[r²SCAN+rVV10] Mo4Ni3 (Cmmm), Fe substituting for Mo (15-fold site), 1 in 16: spin polarization ratio near the Fermi energy = -4.57 %, total spin magnetic moment of the cell = 8.376 μB, maximum spin magnetic moment on a single atom = 3.058 μB
[DFT (r2SCAN)] Cs2GeCl5I (I4mm, tetragonal): compression modulus = 12 GPa
[DFT (PBEsol)] Pd2Zn5, (100)-oriented slab, approximately 13 Å thick, with Mg on the outermost Zn sites: electronic density of states near the Fermi level (within about 0.2 eV) = 0.368 states/eV per atom
[SG4] K2NaZnF6 (I4/m, tetragonal), aluminum at the zinc position, 1 of 4 replaced (remark: doubtful: it includes the strain energy of another functional's geometry): energy of substitution = -7.83 eV